Crystal  System  Theory  Remark  Result
β-Si3N4(0001) with 6.0 × 10¹⁴ NH2/cm² and 6.0 × 10¹⁴ NH/cm²  etch step (*N)ZrF3 + HF(g) + H2O(g) → *NH + H2O(g) + ZrF4(g) (HF breaking the last Zr-N back bond, with H2O as the proton's relay; once the site has reacted with 2 HF; Zr in place of the reacting Si atom; the site also has a dative bond to *NH2), 1.50 nm² cell  transition-state theory on HSE06-D3(BJ)//r2SCAN+rVV10  r2SCAN+rVV10 missed its lab check on barriers; a higher saddle may lie on the way; the products lie above the transition state  log₁₀[k(25 °C)/s⁻¹] for reaction from the adsorbed complex -6.3; log₁₀[k(250 °C)/s⁻¹] for reaction from the adsorbed complex 1.7; log₁₀[k(600 °C)/s⁻¹] for reaction from the adsorbed complex 5.9
OH-terminated α-cristobalite SiO2(101), 4.9 single SiOH/nm²  reaction O-GaEt2* + O3 → O-GaEt(CH2CH2-OOOH)* (oxidant's insertion; following O-H* + GaEt3 → O-GaEt2* + C2H6; the grafted Ga is bonded to one O and one OH of the surface), 1.63 nm² cell  transition-state theory on RPBE//r2SCAN+rVV10  not checked against measurements; a higher saddle may lie on the way; a lower path may exist; an electron probably moves on adsorption; one determinant describes ozone poorly; the surface has already gained unpaired spins  lg(k/s⁻¹), adsorbed state → TS, at 100 °C 2.1; lg(k/s⁻¹), adsorbed state → TS, at 200 °C 4.2; lg(k/s⁻¹), adsorbed state → TS, at 300 °C 5.5; lg(k/s⁻¹), adsorbed state → TS, at 400 °C 6.4